1. YZn11Ge in No. 12: r2SCAN meta-GGA rigidity modulus 42.8 GPa, elastic modulus 110 GPa, Poisson ratio 0.29, mass density 7.23 g/cm³, bulk modulus under hydrostatic loading 85.7 GPa, universal elastic anisotropy index 0.43
2. Zn2GaSiAs4 in No. 121: r2SCAN meta-GGA As 4s PDOS per atom integrated over occupied states 1.6, centre of gravity of the occupied As 4s states with respect to the Fermi energy -10.74 eV, As 4p PDOS per atom integrated over occupied states 4.0, centre of gravity of the occupied As 4p states with respect to the Fermi energy -2.71 eV
3. TiNb2Mo in No. 123: r2SCAN meta-GGA L* value 80, CIELAB a* 1, CIELAB b* -1, chroma in the CIE L*a*b* colour space 2
4. Ba2Pt3Zn6 in No. 189: r2SCAN meta-GGA PDOS(EF) of barium 5d orbitals per eV per atom of Ba 0.51, PDOS(EF) of platinum 5d orbitals per eV per atom of Pt 0.17, PDOS(EF) of zinc 3d orbitals per eV per atom of Zn 0.006
5. ZnCoTi(PO4)3 in R3c: r2SCAN+U mean net atomic charge of Zn from Bader analysis 1.48 e, mean net atomic charge of Co from Bader analysis 1.89 e, mean net atomic charge of Ti from Bader analysis 2.49 e, mean net atomic charge of P from Bader analysis 3.90 e, mean net atomic charge of O from Bader analysis -1.46 e
6. YVGe3 in P63/mmc: r2SCAN meta-GGA incompressibility 97 GPa
7. ErAuAl in No. 62: r2SCAN meta-GGA optical reflectivity R at 450 nm 46 %, optical reflectivity R at 550 nm 53 %, optical reflectivity R at 633 nm 58 %, optical reflectivity R at 650 nm 57 %
8. La3AlTiS7 in No. 173: r2SCAN meta-GGA rigidity modulus 30.1 GPa, elastic modulus 77.3 GPa, Poisson ratio 0.28, mass density 4.27 g/cm³, bulk modulus under hydrostatic loading 59.2 GPa, universal elastic anisotropy index 0.20